Computed values

- orthorhombic Sb2S3, +1.5% biaxial (100) strain at constant perpendicular cell length: r²SCAN+D3(BJ) hole conductivity effective mass (directional harmonic mean) 0.688 m0, energy difference ΔE with respect to the unstrained lattice 3.051 meV atom⁻¹, mean in-plane normal stress in the tension-positive convention 1.351 GPa
- monoclinic Au3Pd2La2 in C2/m, under biaxial strain of +0.75% in the (010) plane: PET-OMAD-S (machine-learned potential) V/N 21.2 Å3/atom
- rhombohedral Al3CrCd2O8 in R-3m, keeping the Zn2CrAl3O8 lattice: r2SCAN (remark: doubtful) hole conductivity effective mass (directional harmonic mean) 7.688 m0
- rhombohedral Pt2Se3 in R-3m: rVV10 compression modulus 71 GPa
- hexagonal YSeH in P-6m2: SCAN median ħω of optical transitions 5.510 eV
- trigonal SnHfSe2Te2 in P3m1, under an applied pressure of 3 GPa: mBEEF mean density of states in a window of roughly ±0.4 eV centred on E_F 0.233 states/eV per atom
- Cu6InSn in P-6m2: r2SCAN ΔH_f 0.00 eV atom⁻¹
- orthorhombic Pd2Nb2GeSi in Pmc2_1: PBEsol lowest Γ-point phonon frequency excluding acoustic modes (imaginary reported as negative) 98.36 cm⁻¹